DFT results

Compound	Case	Method	Remark	Result
InMe3 adsorbed on GaN(0001), with H on three in four of the top Ga atoms	coverage 0.95 per nm², intact	RPBE-D3//r2SCAN+rVV10	not checked against measurements; the slab has an unscreened polarization field; at best metastable, as a reacted form is lower in r2SCAN+rVV10; a bond of the surface opens	adsorption energy, negative when adsorption is favourable -0.86 eV
CO2 adsorbed on Si-terminated Mo3Si(110) precovered with 3.0 CO per nm²	1.35 nm² cell	r2SCAN+rVV10//rev-vdW-DF2	the same calculation in rev-vdW-DF2 missed its lab check on clean surfaces	surface binding energy of the adsorbate, E_b (negative if bound) -0.63 eV; change in adsorbate binding energy from the clean surface (positive = weakened, negative = strengthened) -0.16 eV